compound, space group, case, method, remark, net magnetic moment μ [μ_B/atom]
TiAg, Pm-3m, -, WC, -, 0.5
V2SnS4Se2, P3m1, -, rev-vdW-DF2, -, 0.1
GdPdBi, P4/nmm, -, SCAN+rVV10, -, 2.5
SmYCo, Immm, -1% biaxial strain in the (100) plane, DFT (PBEsol), doubtful, 2.0
V3S2Te4, P3m1, spins alternating (11-20) planes, rev-vdW-DF2, -, 0.0
LiFeO2, I4_1/amd, spins up-down-up-down, DFT (PBEsol), -, 0.0
V2Bi5O12, C2/m, spins ferromagnetic, WC, -, 0.1
Ag2FeSnS4, Fmm2, -2% biaxial strain in the (001) plane, DFT (r2SCAN), -, 0.0
Pb2FeNbO6, Fm-3m, +0.8% uniaxial strain along [110], MVS, not the ground state, 0.5
CsCl-type MnRh, -, spins parallel, DFT (LDA), -, 2.0
BaGd2Se3, P-3m1, -, DFT (PBEsol), not the ground state, 2.3
MnAl, Pm-3m, -, SCAN, -, 1.6
RuMn, P4/mmm, -, WC, -, 0.0
NpSi2, C2/c, +3.6% uniaxial strain along [010], DFT (LDA), -, 0.0
Fe3Ni, Pm-3n, -, DFT (PBEsol), -, 2.1
Sr2Cr2O5, Pmmm, spins alternating (001) planes, DFT (PBEsol), doubtful, 0.1